DFT results

| formula | symmetry | system | theory | remark | result |
|---|---|---|---|---|---|
| clean Mo(110) surface | - | surface Mo atom (bonded to 10 Mo, and to C and O of the adsorbate; 0.1 Å above the adsorbate-free surface's top heavy atom) beside reacted COS (split into CO (on Mo) and S (on Mo)), surface coverage 0.89 nm⁻² | r2SCAN ΔSCF on r2SCAN+rVV10 geometries | its lab check passed, but had no case like this; other products may be lower | core-level Mo 3d5/2 binding energy (from the Fermi level, calibrated to one measured line) 227.84 eV; core-level Mo 3d5/2 binding-energy shift (relative to the substrate's own line) -0.05 eV; initial-state part of the Mo 3d5/2 shift (relative to the substrate's own line) 0.07 eV; final-state (screening) part of the Mo 3d5/2 shift (relative to the substrate's own line) -0.12 eV |
| a W vacancy in a stack of orthorhombic Hf0.5Zr0.5O2 between W(001) electrodes with 6.0 more O per nm² | - | in the electrode's outer plane at interface 1, at a site bonded to 2 O + 6 W, 7.5×10¹³ per cm² | LAK | one site in one model; includes another atom's leaving its site; includes a wider rearrangement of the stack; far spins add noise; not checked against measurements | formation energy at the electrode's Fermi level (against bcc W) 0.76 eV |
| Ta(CH3O)5 adsorbate on the aluminum-terminated (110) face of Al3Ta already covered by 17.2 additional aluminum atoms per square nanometer | - | cell cross-section 1.86 nm^2 | optB88-vdW//rev-vdW-DF2 | the same calculation in rev-vdW-DF2 missed its lab check on clean surfaces | adsorption energy (negative if bound) -2.33 eV |
| cleavage of iodine from surface-bound SiCl2I, with SiCl2 and I both staying adsorbed, on tetragonal WSi2(112) terminated by silicon | - | - | RPBE//rev-vdW-DF2 | the saddle has no imaginary mode on a rigid slab; the surface itself rearranges | activation barrier from the adsorbed reactant 0.46 eV |
| Sn2AgLi2 | I41/amd, No. 141 | r2SCAN lattice parameters and atomic positions | r2SCAN+SOC + Boltzmann transport with a constant mean free path | not checked against measurements | transverse orbital magnetoresistance Δρ/ρ (averaged over three axes, with field times mean free path at 100 T nm) 1.4 %; transverse orbital magnetoresistance Δρ/ρ (averaged over three axes, with field times mean free path at 1000 T nm) 41 %; longitudinal orbital magnetoresistance Δρ/ρ (averaged over three axes, with field times mean free path at 100 T nm) 0.48 %; longitudinal orbital magnetoresistance Δρ/ρ (averaged over three axes, with field times mean free path at 1000 T nm) 9.4 % |
| wurtzite AlN with Sc on 8.33% of the cation sites | - | (0001) film at +2% biaxial strain, one quasi-random Al44Sc4N48 cell, uniform polarization reversal through the layered hexagonal structure | r2SCAN | not checked against measurements | switching barrier 242.5 meV per formula unit; energy of the reversed state relative to the start, with the dopants left in place 0.0 meV per formula unit |
| polar o-ZrO2 with 6.25% of the cations replaced by Ti | - | Zr30Ti2O64 SQS (one configuration), (111) film strained biaxially by -1%, collective polarization reversal, anions crossing the cation planes, Pbcm-mediated | r2SCAN+rVV10 | not checked against measurements | switching barrier 110.3 meV per formula unit; energy of the reversed state relative to the start, with the dopants left in place -1.9 meV per formula unit; spontaneous polarization (half the charge switched along c) 66.4 μC/cm²; spontaneous polarization (normal to the film) 39.2 μC/cm² |
| the aqueous cleavage of the Si-Si bond of Si(GeH3)(SiH3)(OH)-SiH3 (a cluster model of SiGe) by HF2⁻ | - | 3 further explicit waters, etchant at 1 mol/L, an alternative to the lowest path found, associative path | ωB97M-V/C-PCM//B3LYP-D4 | this method missed its lab check | Gibbs energy barrier at 25 °C (largest rise from the reactants or any minimum reached first) 74.2 kJ/mol |